Calculated properties

| formula | space group | case | theory | result |
|---|---|---|---|---|
| Ni3Sb2 | Ibam | +2% biaxial strain in the (001) plane, other dimensions held | hybrid DFT (HSE06) | density of states within about 0.2 eV of the Fermi level 0.336 states/eV per atom; energy relative to the unstrained cell 9.885 meV/atom; mean in-plane stress, positive in tension 4.819 GPa |
| hexagonal diiron silicide | P6̄2m | - | SCAN | density of states within about 0.2 eV of the Fermi level 0.395 states/eV per atom; spin polarisation near the Fermi level -66.30 %; largest spin moment on one atom 2.536 μB |
| ZrTiSe2Te2 | P3m1 | at 4.5 GPa | TM | density of states within about 0.2 eV of the Fermi level 0.347 states/eV per atom |
| Fe2PtCo2NiGa2 | P-4m2 | - | AM05+SOC | density of states within about 0.2 eV of the Fermi level 0.673 states/eV per atom; largest spin moment on one atom 2.704 μB; largest orbital moment on one atom, in size 0.068 μB |